rev-vdW-DF2//PBE0-D3(BJ) gives the gas-phase reaction CH2F2 → CHF + HF (remark: not checked against measurements) a reaction enthalpy at 298 K of 336.9 kJ/mol. PW6B95-D3(BJ)//ωB97X-D3(BJ) gives the gas-phase ligand exchange Ti(CH3)2Cp2 + AlH3 → TiH(CH3)Cp2 + AlH2(CH3) (remark: not checked against measurements) a reaction enthalpy at 298 K of -32.4 kJ/mol. CCSD(T)//ωB97X-D3(BJ) predicts that the gas-phase silylation reaction Ga(CH3)3 + SiH2Cl2 → Ga(SiHCl2)(CH3)2 + CH4 (remark: not checked against measurements) has a reaction enthalpy at 298 K of -25.5 kJ/mol. ωB97M-V//PBE0-D3(BJ) gives the gas-phase reaction TaCl4(NEtMe) → TaHCl4 + MeN=CHMe (remark: not checked against measurements) a reaction enthalpy at 298 K of 189.3 kJ/mol, a Gibbs energy of reaction at 298 K and 1 bar of 139 kJ/mol, a Gibbs energy of reaction at 500 K and 1 bar of 102 kJ/mol and a Gibbs energy of reaction at 700 K and 1 bar of 66 kJ/mol. PW6B95-D3(BJ)//ωB97X-D3(BJ) gives the gas-phase reaction Hf(CH3O)(MeCp)2(CH3) + cyclo[NHSiH2NHSiH2] → Hf(cyclo[NSiH2NHSiH2])(CH3O)(MeCp)2 + CH4 (second reactant: a molecular model of a silazane ring of two Si; surface modeled: silicon nitride) (remark: not checked against measurements; a structure keeps a stray imaginary mode) a reaction enthalpy at 298 K of -133.6 kJ/mol. r2SCAN-D4//ωB97X-D3(BJ) predicts that the oxidative addition reaction PtCl2(CO) + SiH2Cl2 → Pt(SiH2Cl)Cl3(CO) in the gas phase (remark: the same calculation in ωB97M-V missed its lab check on transition metals' reaction enthalpies; a species has a lower, rearranged form) has a reaction enthalpy at 298 K of -27.8 kJ/mol. PBE0-D3(BJ)//ωB97X-D3(BJ) gives the gas-phase protolysis Ti(N(CH3)2)4 + HCl → Ti(N(CH3)2)3Cl + HN(CH3)2 (remark: the same calculation in ωB97M-V missed its lab check on transition metals' reaction enthalpies) a reaction enthalpy at 298 K of -108.4 kJ/mol. r2SCAN-D4//PBE0-D3(BJ) gives the gas-phase reaction AsH2(OEt) → AsH2(OH) + C2H4 (remark: not checked against measurements) a reaction enthalpy at 298 K of 75.1 kJ/mol. r2SCAN-D4//ωB97X-D3(BJ) predicts that the gas-phase ligand exchange InF3 + Al(C2H5)3 → In(C2H5)F2 + Al(C2H5)2F (remark: not checked against measurements) has a reaction enthalpy at 298 K of -171.7 kJ/mol. r2SCAN+rVV10//PBE0-D3(BJ) predicts that the gas-phase reaction IrF4 → IrF3 + F (remark: not checked against measurements) has a reaction enthalpy at 298 K of 425.0 kJ/mol. ωB97M-V//PBE0-D3(BJ) predicts that the gas-phase reaction Al(CH3)2Cp → Al(cyclo[CCHCHCHCH])(CH3) + CH4 (remark: not checked against measurements) has a reaction enthalpy at 298 K of 202.7 kJ/mol. ωB97M-V//ωB97X-D3(BJ) gives the gas-phase insertion pathway from PtCl2(CO)2 + SiH2 to Pt(SiH2Cl)Cl(CO)2 (remark: this method missed its lab check on transition metals' reaction enthalpies) a reaction enthalpy at 298 K of -349.7 kJ/mol, a Gibbs energy of reaction at 100 °C and 1 bar of -293.0 kJ/mol, a Gibbs energy of reaction at 200 °C and 1 bar of -277.1 kJ/mol, a Gibbs energy of reaction at 300 °C and 1 bar of -261.2 kJ/mol and a Gibbs energy of reaction at 400 °C and 1 bar of -245.4 kJ/mol. PBE0-D3(BJ) gives the gas-phase reaction Te(iBu)2 → TeH(iBu) + Me2C=CH2 (remark: not checked against measurements) a reaction enthalpy at 298 K of 87.6 kJ/mol and a reaction entropy at 298 K and 1 bar of 184 J/(mol K). ωB97M(2)//PBE0-D3(BJ) predicts that the gas-phase reaction SiMe3(NHMe) → SiHMe3 + HN=CH2 (remark: not checked against measurements) has a reaction enthalpy at 298 K of 162.7 kJ/mol. rev-vdW-DF2//PBE0-D3(BJ) gives the gas-phase reaction WH2Cp2 → WHCp2 + H (remark: not checked against measurements) a reaction enthalpy at 298 K of 318.9 kJ/mol. PBE0-D3(BJ) predicts that the gas-phase reaction ZnMe(NEtMe) → ZnMe(NHMe) + C2H4 (remark: not checked against measurements) has a reaction enthalpy at 298 K of 96.5 kJ/mol and a reaction entropy at 298 K and 1 bar of 172 J/(mol K). ωB97M-V//PBE0-D3(BJ) gives the gas-phase reaction Ta(NtBu)(NEtMe)3 → Ta(NtBu)(NHMe)(NEtMe)2 + C2H4 (remark: not checked against measurements) a reaction enthalpy at 298 K of 82.4 kJ/mol, a Gibbs energy of reaction at 298 K and 1 bar of 30 kJ/mol, a Gibbs energy of reaction at 500 K and 1 bar of -7 kJ/mol and a Gibbs energy of reaction at 700 K and 1 bar of -43 kJ/mol. RPBE//PBE0-D3(BJ) gives the gas-phase reaction Al(CH3CH(CH2)CH3)Cl2 → AlCl2 + CH3CH(CH2)CH3 (remark: not checked against measurements) a reaction enthalpy at 298 K of 278.5 kJ/mol. ωB97M-V//ωB97X-D3(BJ) predicts that the gas-phase insertion pathway from MoCl5 + SiH2 to Mo(SiH2Cl)Cl4 (remark: this method missed its lab check on transition metals' reaction enthalpies) has a reaction enthalpy at 298 K of -294.5 kJ/mol, a Gibbs energy of reaction at 100 °C and 1 bar of -233.9 kJ/mol, a Gibbs energy of reaction at 200 °C and 1 bar of -217.3 kJ/mol, a Gibbs energy of reaction at 300 °C and 1 bar of -200.9 kJ/mol and a Gibbs energy of reaction at 400 °C and 1 bar of -184.6 kJ/mol. PW6B95-D3(BJ)//ωB97X-D3(BJ) gives the gas-phase insertion pathway from SiH(CH3)3 + SiH2 to CH3Si(CH3)2SiH3 a reaction enthalpy at 298 K of -229.4 kJ/mol. r2SCAN-D4//ωB97X-D3(BJ) predicts that gas-phase ligand exchange between MoBr4 and AlH(CH3)2 to form MoHBr3 and Al(CH3)2Br (remark: not checked against measurements) has a reaction enthalpy at 298 K of -48.8 kJ/mol. r2SCAN-D4//PBE0-D3(BJ) gives the gas-phase reaction cyclo[CH(SiCl3)CHCHCHCH] → cyclo[C(SiCl2)CHCHCHCH] + HCl (remark: not checked against measurements) a reaction enthalpy at 298 K of 285.6 kJ/mol. r2SCAN+rVV10//PBE0-D3(BJ) predicts that the gas-phase reaction AlH2(EtCp) → AlH2(cyclo[C(CH2)CHCHCHCH]) + CH3 (remark: not checked against measurements) has a reaction enthalpy at 298 K of 283.9 kJ/mol. PW6B95-D3(BJ)//ωB97X-D3(BJ) gives the gas-phase reaction Ru(C2H5)Cp(CO)2 + Si(OH)(CH3)(OSiH3)2 → Ru(OSi(CH3)(OSiH3)2)Cp(CO)2 + C2H6 (second reactant: a molecular model of a silanol beside a methyl; surface modeled: a low-k organosilicate) (remark: not checked against measurements) a reaction enthalpy at 298 K of -30.4 kJ/mol. r2SCAN-D4//PBE0-D3(BJ) gives the gas-phase reaction Bi(OtBu)3 + H2O → Bi(OH)(OtBu)2 + tBuOH (remark: not checked against measurements) a reaction enthalpy at 298 K of 0.3 kJ/mol. CCSD(T)//ωB97X-D3(BJ) predicts that gas-phase ligand exchange between GeCl4 and BH3 to form GeHCl3 and BH2Cl (remark: not checked against measurements) has a reaction enthalpy at 298 K of -39.6 kJ/mol. r2SCAN+rVV10//PBE0-D3(BJ) predicts that the gas-phase reaction Al(CH3)F2 → AlF2 + CH3 (remark: not checked against measurements) has a reaction enthalpy at 298 K of 329.4 kJ/mol. optB88-vdW//PBE0-D3(BJ) gives the gas-phase reaction Al(CH3CH(CH2)CH3)2(EtCp) → AlH(CH3CH(CH2)CH3)(EtCp) + CH3C(CH2)CH3 (remark: the same calculation in ωB97M-V missed its lab check) a reaction enthalpy at 298 K of 92.5 kJ/mol. ωB97M(2)//PBE0-D3(BJ) predicts that the gas-phase reaction HfEt4 + H2O → HfEt3(OH) + C2H6 (remark: not checked against measurements) has a reaction enthalpy at 298 K of -199.1 kJ/mol. ωB97M-V//PBE0-D3(BJ) predicts that the gas-phase reaction WOCl4 → WOCl3 + Cl has a reaction enthalpy at 298 K of 269.1 kJ/mol. optB88-vdW//PBE0-D3(BJ) predicts that the gas-phase reaction Sc(Me-amd)3 → Sc(Me-amd)2 + Me-amd (Me-amd: N,N'-dimethylacetamidinate) (remark: not checked against measurements) has a reaction enthalpy at 298 K of 433.7 kJ/mol. r2SCAN+rVV10//PBE0-D3(BJ) predicts that the gas-phase reaction CHCCHCCHCHO → CHCCHCCH + HCO (remark: not checked against measurements) has a reaction enthalpy at 298 K of 279.5 kJ/mol.